With DFT-r2SCAN, we obtain for a film of CrHf on amorphous Al2O3 (remark: a learned potential made the glass) a vacuum work function of the electrode cleaved from the insulator of 3.441 eV and an unrelaxed Wad of 3.560 J/m2.
With DFT-r2SCAN, we obtain for largely disordered IrTi on amorphous Al2O3 with 4.5 O/nm² between them (remark: a learned potential made the glass) a vacuum work function of the electrode cleaved from the insulator of 4.142 eV.
Calculations on a film of crystalline Mo3HfN4 on amorphous Al2O3, with 2 O/nm² at the interface with DFT-r2SCAN (remark: a learned potential made the glass) yield a vacuum work function of the electrode cleaved from the insulator of 4.968 eV and an unrelaxed Wad of 3.209 J/m2.
Calculations on a film of crystalline OsRh on amorphous HfSiO4, with 7 O/nm² at the interface with DFT-r2SCAN (remark: a learned potential made the glass) yield a vacuum work function of the electrode cleaved from the insulator of 6.127 eV and an unrelaxed Wad of 0.705 J/m2.
Calculations on crystalline Cu3Pt on amorphous HfO2 with 2 O/nm² between them with DFT-r2SCAN (remark: a learned potential made the glass) yield a vacuum work function of the electrode cleaved from the insulator of 5.729 eV and an unrelaxed Wad of 1.778 J/m2.
With DFT-r2SCAN, we obtain for a film of crystalline Mo3Ta on amorphous HfSiO4 (remark: a learned potential made the glass) a vacuum work function of the electrode cleaved from the insulator of 4.493 eV and an unrelaxed Wad of 2.005 J/m2.
With DFT-r2SCAN, we obtain for a film of crystalline Ta3NbC4 on amorphous ZrO2 (remark: a learned potential made the glass) a vacuum work function of the electrode cleaved from the insulator of 3.544 eV and an unrelaxed Wad of 2.287 J/m2.
With DFT-r2SCAN, we obtain for a film of CoLu on amorphous ZrO2 (remark: a learned potential made the glass) a vacuum work function of the electrode cleaved from the insulator of 3.196 eV and an unrelaxed Wad of 3.807 J/m2.
Calculations on a film of crystalline TiVC2 on amorphous Al2O3, with 4.5 O/nm² at the interface with DFT-r2SCAN (remark: a learned potential made the glass) yield a vacuum work function of the electrode cleaved from the insulator of 4.789 eV.
With DFT-r2SCAN, we obtain for a film of largely disordered Hf3Rh on amorphous Al2O3, with 4.5 O/nm² at the interface (remark: a learned potential made the glass) a vacuum work function of the electrode cleaved from the insulator of 3.778 eV.
Calculations on a film of crystalline NbZrN2 on amorphous Al2O3 with DFT-r2SCAN (remark: a learned potential made the glass) yield a vacuum work function of the electrode cleaved from the insulator of 2.516 eV and an unrelaxed Wad of 1.709 J/m2.
Calculations on Pt3Ru on amorphous HfSiO4 with DFT-r2SCAN (remark: a learned potential made the glass) yield a vacuum work function of the electrode cleaved from the insulator of 5.196 eV and an unrelaxed Wad of 0.776 J/m2.
With DFT-r2SCAN, we obtain for a film of crystalline V3TaN4 on amorphous HfO2, with 4.5 O/nm² at the interface (remark: a learned potential made the glass) a vacuum work function of the electrode cleaved from the insulator of 5.973 eV.
Calculations on largely disordered Sr3Ag on amorphous HfO2 with 4.5 O/nm² between them with DFT-r2SCAN (remark: a learned potential made the glass) yield a vacuum work function of the electrode cleaved from the insulator of 2.891 eV.
With DFT-r2SCAN, we obtain for a film of largely disordered Cu3La on amorphous HfSiO4, with 7 O/nm² at the interface (remark: a learned potential made the glass) a vacuum work function of the electrode cleaved from the insulator of 2.692 eV.
With DFT-r2SCAN, we obtain for a film of crystalline Pt3Sc on amorphous Al2O3 (remark: a learned potential made the glass) a vacuum work function of the electrode cleaved from the insulator of 3.959 eV and an unrelaxed Wad of 2.670 J/m2.
With DFT-r2SCAN, we obtain for a film of crystalline Os3Ni on amorphous HfO2, with 2 O/nm² at the interface (remark: a learned potential made the glass) a vacuum work function of the electrode cleaved from the insulator of 5.664 eV and an unrelaxed Wad of 1.780 J/m2.
Calculations on a film of crystalline Mo3TaN4 on amorphous HfO2, with 2 O/nm² at the interface with DFT-r2SCAN (remark: a learned potential made the glass) yield a vacuum work function of the electrode cleaved from the insulator of 4.806 eV and an unrelaxed Wad of 3.480 J/m2.
Calculations on a film of Mo3Re on amorphous HfO2 with DFT-r2SCAN (remark: a learned potential made the glass) yield a vacuum work function of the electrode cleaved from the insulator of 3.992 eV and an unrelaxed Wad of 2.751 J/m2.
With DFT-r2SCAN, we obtain for a film of Fe3Si on amorphous ZrO2 (remark: a learned potential made the glass) a vacuum work function of the electrode cleaved from the insulator of 4.219 eV and an unrelaxed Wad of 1.807 J/m2.
With DFT-r2SCAN, we obtain for a film of largely disordered Tl3Zr on amorphous Al2O3 (remark: a learned potential made the glass) a vacuum work function of the electrode cleaved from the insulator of 3.598 eV and an unrelaxed Wad of 1.448 J/m2.
Calculations on a film of crystalline W3NbC4 on amorphous Al2O3, with 7 O/nm² at the interface with DFT-r2SCAN (remark: a learned potential made the glass) yield a vacuum work function of the electrode cleaved from the insulator of 5.480 eV.
With DFT-r2SCAN, we obtain for crystalline NbTaN2 on amorphous HfO2 with 2 O/nm² between them (remark: a learned potential made the glass) a vacuum work function of the electrode cleaved from the insulator of 5.047 eV and an unrelaxed Wad of 3.906 J/m2.
Calculations on a film of largely disordered RuY on amorphous ZrO2, with 4.5 O/nm² at the interface with DFT-r2SCAN (remark: a learned potential made the glass) yield a vacuum work function of the electrode cleaved from the insulator of 3.332 eV.
Calculations on a film of largely disordered NiY on amorphous ZrO2, with 7 O/nm² at the interface with DFT-r2SCAN (remark: a learned potential made the glass) yield a vacuum work function of the electrode cleaved from the insulator of 3.160 eV.
With DFT-r2SCAN, we obtain for a film of largely disordered La3Ti on amorphous Al2O3, with 4.5 O/nm² at the interface (remark: a learned potential made the glass) a vacuum work function of the electrode cleaved from the insulator of 2.726 eV.
With DFT-r2SCAN, we obtain for a film of crystalline MgMo on amorphous ZrO2, with 2 O/nm² at the interface (remark: a learned potential made the glass) a vacuum work function of the electrode cleaved from the insulator of 3.812 eV and an unrelaxed Wad of 3.041 J/m2.
With DFT-r2SCAN, we obtain for a film of CaSr on amorphous Al2O3 (remark: a learned potential made the glass) a vacuum work function of the electrode cleaved from the insulator of 2.644 eV.
With DFT-r2SCAN, we obtain for a film of Ti3Fe on amorphous Al2O3 (remark: a learned potential made the glass) a vacuum work function of the electrode cleaved from the insulator of 3.528 eV and an unrelaxed Wad of 3.614 J/m2.
Calculations on a film of Mg3Fe on amorphous HfSiO4 with DFT-r2SCAN (remark: a learned potential made the glass) yield a vacuum work function of the electrode cleaved from the insulator of 3.389 eV.
Calculations on a film of largely disordered Zn3Zr on amorphous HfO2, with 4.5 O/nm² at the interface with DFT-r2SCAN (remark: a learned potential made the glass) yield a vacuum work function of the electrode cleaved from the insulator of 4.594 eV.
With DFT-r2SCAN, we obtain for Mg3Be on amorphous HfSiO4 (remark: a learned potential made the glass) a vacuum work function of the electrode cleaved from the insulator of 3.455 eV.